{"compound": "MgSSe3Zn3", "space_group": "P3m1", "method": "WC", "calculated bandgap energy [eV]": 1.50}
{"compound": "BaPb2Te3 (barium lead telluride)", "space_group": "P-3m1", "method": "GGA-PBEsol", "θD from elastic constants [K]": 175.3}
{"compound": "intermetallic MgY2", "space_group": "I4/mmm", "method": "LDA", "volume [Å³ per atom]": 27.0}
{"compound": "Au3BiGaSb", "space_group": "P21/m", "method": "GGA-PBEsol", "calculated bandgap energy [eV]": 0.00}